First-principles data

At the PBEsol level, NiAl (CsCl prototype), Σ3 (111)[1-10] symmetric tilt grain boundary, Mg on Ni site (one solute atom per 0.57 nm²) (remark: not checked against measurements) shows a solute binding energy at the most stable site relative to a substitutional site in bulk NiAl, negative if bound of -0.33 eV.